First-principles data

With HSE06, we obtain for the point defect Re_Al in alpha-Al2O3 (space group #167) (lowest formation energy configuration for each q) (remark: the supercell may bias an open shell's anisotropy; not checked against measurements) a lowest principal value of the elastic dipole (positive if it expands the crystal) (charge +1, Fermi level at the valence band top) of 10.4 eV, a middle principal value of the elastic dipole (positive if it expands the crystal) (charge +1, Fermi level at the valence band top) of 10.4 eV and a highest principal value of the elastic dipole (positive if it expands the crystal) (charge +1, Fermi level at the valence band top) of 17.3 eV.
Calculations on the aqueous cleavage of the Si-O bond of Si(OH)F2-OH by F⁻ with NH4⁺ (3 further explicit waters, etchant at 1 mol/L, its parts already together, associative path) with r2SCAN-D4/SMD//B3LYP-D4 (remark: this method missed its lab check; the change with temperature is unreliable) yield a log10 of the Eyring rate per bond in s⁻¹ (80 °C, 1 mol/L of preassociated etchant) of 6.1.
Calculations on the reaction B-O-H* + GaMe3 → B-O-GaMe2* + CH4 (next cycle's ligand exchange; following O-H* + BCl3 → O-BCl2* + HCl and then O-BCl2* + H2O → O-BCl(OH)* + HCl and then O-BCl(OH)* + H2O → O-B(OH)2* + HCl; the grafted B is bonded to one O of the surface) on low-cristobalite SiO2(101) carrying 4.9 single (Q³) SiOH groups per 100 Å² (1.63 nm² surface cell) with transition-state theory on HSE06-D3(BJ)//r2SCAN+rVV10 (remark: r2SCAN+rVV10 missed its lab check on barriers) yield a log10 of the rate constant of crossing the barrier in s⁻¹ (from the adsorbed state, 300 °C) of 4.1 and a log10 of the rate constant of crossing the barrier in s⁻¹ (from the adsorbed state, 400 °C) of 5.4.
Calculations on an O atom (bonded to 1 In and 2 Ga; 3.38 Å from the defect) at an O vacancy holding two H (charge +2; as one H on metal and a hydroxyl; the missing O was bonded to 2 In and 1 Ga; nearest metals Ga at 1.9 Å, In at 2.2 Å, In at 2.2 Å, In at 3.4 Å and In at 3.7 Å) in amorphous InGaO_x (In/Ga = 2/1) with r2SCAN (remark: such values missed their lab check; a learned potential made the glass) yield a quadrupole coupling C_Q of ¹⁷O of 4.25 MHz and a field-gradient asymmetry η of 0.53.
With LC-ωPBE-D3(BJ)/SMD//B3LYP-D4, we obtain for the aqueous cleavage of the Ge-Ge bond of GeH2(GeH3)-GeH3 (a cluster model of germanium) by OH⁻ (no further explicit waters, etchant at 1 mol/L, associative path) (remark: this method missed its lab check; with so few waters the barrier may be far off; ωB97M-V's barriers for Ge and SiGe are far above those from measured etch rates) a Gibbs energy barrier at 25 °C (largest rise from the reactants or any minimum reached first) of 87.6 kJ/mol and a log10 of the Eyring rate per bond in s⁻¹ (25 °C, 1 mol/L of etchant) of -2.6.
With HSE06, we obtain for P_In near the pseudomorphic In0.5Ga0.5As/InP(001) heterointerface (3.8 Å into the InP from interface 1, site bonded to 4 P) (remark: one site in one model; one charge is only metastable; this method missed its lab check) a transition level above valence band of InP (0/-1) of 1.73 eV and a transition level below conduction band of InP (0/-1) of -0.41 eV.
Calculations on the loss of one H atom from adsorbed HCOOH to the Ru(0001) surface, leaving HCOO* and H*, at a C2H5 precoverage of 4.9 per nm² (1.02 nm² surface supercell) with rev-vdW-DF2 (remark: not checked against measurements; the layer has a lower arrangement that the search missed; the search may have missed a lower arrangement of the layer) yield a reaction energy (each species adsorbed separately) of -1.30 eV.
Calculations on a short-circuited TiN(111)/Hf0.5Zr0.5O2(001)/TiN(111) capacitor with a polar Pca2_1 film and Ti-terminated electrodes (8 cation planes thick, ordered alloy, rock-salt TiN strained to fit the film, abrupt single-domain model, polarization counted from cubic fluorite, with Ta in place of the metal of the electrode's first plane at its top interface, polarized toward the top interface, at the interface that the polarization points away from) with r2SCAN+rVV10 (remark: not checked against measurements) yield a distance from the film's outermost cations to the electrode's first plane of 2.79 Å, a buckling of the electrode's first plane of 0.17 Å, a Bader charge of the nearer half of the electrode of 5.85 e/nm², a mean Bader charge of the film's outermost O of -1.40 e and a greatest height of the film's O beyond its outermost cations of 1.69 Å.
With PBEsol ΔSCF on HSE06 geometries, we obtain for an Al atom (bonded to 3 O at 1.77 to 1.79 Å and 1 N at 1.78 Å; bonded to the added N; 5.1 Å into the amorphous Al2O3 from the interface) at an O vacancy with added N (charge -1; 5.3 Å into the amorphous Al2O3 from the interface) in a stack of amorphous Al2O3 on amorphous InGaZn4O7 (remark: atoms' shifts narrowly missed their lab check; one small model of the interface; the frozen core made Al's shifts 12% off in test molecules) a core-level Al 2p binding-energy shift (relative to the mean line inside the amorphous Al2O3 without the defect) of -0.99 eV, an initial-state part of the Al 2p shift (relative to the mean line inside the amorphous Al2O3 without the defect) of -0.91 eV and a final-state (screening) part of the Al 2p shift (relative to the mean line inside the amorphous Al2O3 without the defect) of -0.08 eV.
Calculations on the point defect Hg_Al in wurtzite AlN (space group #186) (charge +1, spin 1, about Cs symmetry, nucleus: N with 3 Al at 1.89 to 1.92 Å and 1 Hg at 2.26 Å, with the most spin, mean of 2 alike) with r2SCAN on HSE06 geometries yield a quadrupole coupling eQVzz/h of ¹⁴N of 5.11 MHz and a net spin on the atom (in its Voronoi cell) of 0.504 electrons.
With ωB97M-V//ωB97X-D3(BJ), we obtain for the gas-phase formation of MoH(CH2CHCH2)3 and CH2CHCH2SiH2SiH3 from Mo(CH2CHCH2)4 and Si2H6 via ligand exchange (remark: not checked against measurements) a reaction enthalpy at 298 K of 41.6 kJ/mol, a Gibbs energy of reaction at 100 °C and 1 bar of 13.2 kJ/mol, a Gibbs energy of reaction at 200 °C and 1 bar of 6.6 kJ/mol, a Gibbs energy of reaction at 300 °C and 1 bar of 0.1 kJ/mol and a Gibbs energy of reaction at 400 °C and 1 bar of -6.2 kJ/mol.
With HISS, we obtain for an As dangling bond backed by one As atom, one Ga atom and one In atom near the Al2O3 interface with the As-terminated (001) face of In0.5Ga0.5As (1.4 Å into the In0.5Ga0.5As from interface 2, the lower As-terminated (001) face of In0.5Ga0.5As against Al2O3, total charge 0, reaction: among the atoms of As-Cl + H2O, a step that breaks As-Cl, Al-O, Al-O and O-H and forms As-O, O-H, O-Al, Al-Cl and Al-O) (remark: one path at one site in one model; a more direct path may be much lower; an end point may not be fully relaxed; the climb out of an intermediate well exceeds this barrier; more than one step, with one saddle converged; not checked against measurements) a reverse barrier of 0.50 eV.